Computed values

HfN (Fm-3m), I bound to the Hf vacancy, 6 N and 12 Hf around the iodine atom by r2SCAN meta-GGA => shortest I-N distance 2.64 Å, shortest I-Hf distance 3.07 Å, distance of I from the nearest ideal Hf site (a vacated one) 0.00 Å